Computed values

[DFT-PBEsol] Na₂HCl (space group R-3m, no. 166): ΔEf = -1.00 eV atom⁻¹
[SevenNet-0 (machine-learned potential)] FeCo₄ (space group I4/mmm, no. 139): ΔEf = 0.02 eV atom⁻¹
[PET-MAD-S 1.6 (machine-learned potential)] Ga₅P₂N₂As (space group Cm, no. 8): ΔEf = -0.37 eV atom⁻¹
[r2SCAN+rVV10] Cr₂In (space group I4/mmm, no. 139) (remark: doubtful: it includes the strain energy of another functional's geometry): ΔEf = 0.42 eV atom⁻¹
[DFT-PBE] In₃Ga₂P₃As₂ (space group Cm, no. 8): ΔEf = -0.28 eV atom⁻¹
[PET-MAD-S 1.6+D3(BJ) (machine-learned potential)] 3R-WS₂ (space group R3m, no. 160), sheet, 1 layer: ΔEf = -0.92 eV atom⁻¹
[DFT-PBEsol] SnGe2Si5C4 (space group Pm) (remark: doubtful: it includes the strain energy of another functional's geometry): ΔEf = 0.52 eV atom⁻¹
[PBE+D3(BJ)] W₂MoS₄Se₂ (space group Cm, no. 8): ΔEf = -0.86 eV atom⁻¹
[DFT-PBEsol] Janus PtSSe (remark: doubtful: it includes the strain energy of another functional's geometry): ΔEf = -0.41 eV atom⁻¹
[DFT-r2SCAN] Sn₂Si₃C₂Ge₃ (space group R3m, no. 160) (remark: doubtful: it includes the strain energy of another functional's geometry): ΔEf = 0.48 eV atom⁻¹
[DFT-PBE] BaSrHfTiO₆ (space group F-43m, no. 216): ΔEf = -3.26 eV atom⁻¹
[PBEsol+D3(BJ)] beta-InSe, sheet, 1 layer (remark: doubtful: it includes the strain energy of another functional's geometry): ΔEf = -0.32 eV atom⁻¹
[PET-OMat-S (machine-learned potential)] HfZr₃Ge₄Si₄ (space group C222, no. 21): ΔEf = -0.52 eV atom⁻¹
[DFT (LDA)] GeSb₂SeTe₃ (space group R3m, no. 160), sheet, 1 layer (remark: doubtful: it includes the strain energy of another functional's geometry): ΔEf = -0.06 eV atom⁻¹
[PBE+D3(BJ)] In₂Te₃ (space group R-3m, no. 166): ΔEf = -0.25 eV atom⁻¹ [measured: In2Te3 (F-43m): formation enthalpy -0.397 eV/atom (298 K)]
[SevenNet-l3i5 (machine-learned potential)] ZrCo₆Ge₆ (space group P6/mmm, no. 191): ΔEf = -0.36 eV atom⁻¹
[DFT-PBEsol] Pd2SiGe (space group Pmc21): ΔEf = -0.56 eV atom⁻¹
[PET-OMat-S (machine-learned potential)] PbCdSSe (space group P6₃mc, no. 186): ΔEf = -0.50 eV atom⁻¹
[DFT-PBEsol] MgZr₂O₅ (space group Cmcm, no. 63): ΔEf = -3.31 eV atom⁻¹
[DFT-PBEsol] ordered Ta₀.₂₅Nb₀.₇₅N (space group C2, no. 5): ΔEf = -1.35 eV atom⁻¹
[SCAN] anhydrite-type NaO₄Cl: ΔEf = -0.71 eV atom⁻¹ [measured: formation enthalpy -383 kJ/mol (298 K)]
[DFT-r2SCAN] CsRbK₂Se₆ (space group Cm, no. 8) (remark: doubtful: it includes the strain energy of another functional's geometry): ΔEf = -0.94 eV atom⁻¹
[DFT-PBEsol] Hf₂CoNiPt₂Si₄ (space group Cm, no. 8): ΔEf = -0.81 eV atom⁻¹
[rev-vdW-DF2] Ti₂CN (space group R-3m, no. 166) (remark: doubtful: it includes the strain energy of another functional's geometry): ΔEf = -1.49 eV atom⁻¹
[DFT-r2SCAN] HfZrTiN₃ (space group Imm2, no. 44) (remark: doubtful: it includes the strain energy of another functional's geometry): ΔEf = -1.89 eV atom⁻¹
[SevenNet-l3i5 (machine-learned potential)] SnSiGe2O8 (space group P2): ΔEf = -1.79 eV atom⁻¹
[DFT-r2SCAN] ordered Ta₀.₅Nb₀.₅N (space group Pmm2, no. 25): ΔEf = -1.37 eV atom⁻¹
[DFT-PBE] PtNiAl₃ (space group P3m1, no. 156): ΔEf = -0.79 eV atom⁻¹
[DFT (LDA)] PtCuAl₃ (space group P3m1, no. 156) (remark: doubtful: it includes the strain energy of another functional's geometry): ΔEf = -0.59 eV atom⁻¹
[DFT-r2SCAN] Mg₂SnZn₃S₃Se₃ (space group P31m, no. 157) (remark: doubtful: it includes the strain energy of another functional's geometry): ΔEf = -0.91 eV atom⁻¹
[DFT-PBEsol] LuScGe₂O₇ (space group C2, no. 5): ΔEf = -2.62 eV atom⁻¹
[PET-OMAD-S (machine-learned potential)] In₃Al₂GaP₃As₃ (space group Cm, no. 8): ΔEf = -0.28 eV atom⁻¹